First-principles data

Formula & Symmetry & Theory & Remark & Enthalpy of mixing ΔH_mix from the P63/mmc end members FeTe and NiTe [meV per atom] \\
\hline
FeNi₂Te₃ & No. 167 & DFT (LDA) & doubtful: it includes the strain energy of another functional's geometry & 32.08 \\